DFT results

| formula | case | method | residual S vacancy count | residual W vacancy count | number of displaced atoms remaining (interstitial, off-site or antisite) | N_repl (same-species replacements) | final PKA displacement [Å] |
|---|---|---|---|---|---|---|---|
| tungsten disulphide | lattice W atom given an initial recoil energy, 2H polytype (6 S neighbours), 150-atom box at 0 K on the r2SCAN+rVV10 lattice, knock-on velocity parallel to [-0.32 1 -0.68 -0.47], 16° from head-on at a bonded neighbour, clearing the S atom 2.3 Å ahead by 0.7 Å, single 18.8 eV knock-on run | r2SCAN molecular dynamics | 0.00 | 1 | 1 | 0.00 | 3.0 |